Ag3Sc3HfSe8 (R-3m)
functional: r²SCAN
silver 4d occupation number per atom: 9.9
occupied Ag 4d band centre relative to the VBM: -3.26 eV
scandium 3d occupation number per atom: 1.6
hafnium 5d occupation number per atom: 2.6
selenium 4p occupation number per atom: 4.8
occupied Se 4p band centre relative to the VBM: -2.72 eV

VFeRhGa (F-43m)
functional: r²SCAN
gallium 4s occupation number per atom: 1.2
gallium 4s band centre (filled states only, Fermi level at zero): -7.83 eV
gallium 4p occupation number per atom: 2.6
gallium 4p band centre (filled states only, Fermi level at zero): -3.82 eV

MnI2·2H2O (C2/m)
functional: r2SCAN+U+rVV10
iodine 5p occupation number per atom: 5.6
occupied I 5p band centre relative to the VBM: -1.60 eV

La4N2S (C2/m)
functional: r²SCAN
sulfur 3p occupation number per atom: 4.6
sulfur 3p band centre (filled states only, Fermi level at zero): -4.17 eV